Simulation summary

compound  symmetry  case  method  remark  result
HgGa4As4Se  R3m  F on Se's site  r2SCAN+rVV10 with HSE06 band edges  -  no-phonon line energy for electron trapping by the defect in charge state 0 0.77 eV; Franck–Condon shift for electron capture at charge 0 0.23 eV; mean energy of the phonons coupled to electron capture by a center of charge 0 22 meV; Huang–Rhys factor (lower bound) for electron capture in the 0 charge state 10.5; configuration-coordinate crossing-point barrier for electron capture by the 0 charge state 0.31 eV; E$_{em}$ (radiative e⁻ capture, initial charge 0) 0.54 eV
ScPdSi  Pnma  (001) surface, ending in Sc over Si  r2SCAN meta-GGA  -  surface formation energy 1.88 J/m2
Ca2Ge7O16  P-4b2  Al on Ge's site, site 4g at 0.37 0.87 0  r2SCAN with HSE06 band edges  -  N$_{unpaired}$ (q = +1) 2; N$_{unpaired}$ (q = 0) 1; N$_{unpaired}$ (q = -1) 0.00
GdTa0.375Nb0.625O4  C2/c  random alloy  r2SCAN meta-GGA  -  E$_{form}$ -3.45 eV/atom
tetragonal Sc$_{2}$Rh$_{5}$AlB$_{2}$  P4/mbm, tetragonal  (100) surface plane, B termination above Rh  r2SCAN meta-GGA  -  work function φ 4.97 eV
gallium(III) nitride (GaN)  -  $\mathrm{Ga_{i}}$-$\mathrm{Fe_{Ga}}$ complex  r2SCAN meta-GGA  Fe_Ga–Ga_i(+2) has rearranged away from the named sites; Fe_Ga–Ga_i(+1) has rearranged away from the named sites  (2+/1+) charge transition level above the VBM 1.17 eV
stannite-type CuZn$_{2}$InSe$_{4}$  -  $\mathrm{Cu_{Zn}}$  r2SCAN with HSE06 band edges  -  N$_{unpaired}$ (q = 0) 1; N$_{unpaired}$ (q = -1) 0.00
YF3  P63/m  Zr on Y's site  r2SCAN with HSE06 band edges  -  ZPL energy for hole capture by the 0 charge state 7.63 eV; structural relaxation energy after a defect of charge 0 captures a hole 1.88 eV; mean phonon energy E$_{ph}$ for capture of a hole by the 0 charge state 45 meV; lower bound on the HR factor for hole capture at charge 0 41.7; classical barrier for nonradiative hole capture in charge state 0 4.40 eV; emission peak energy for radiative hole capture in charge state 0 5.75 eV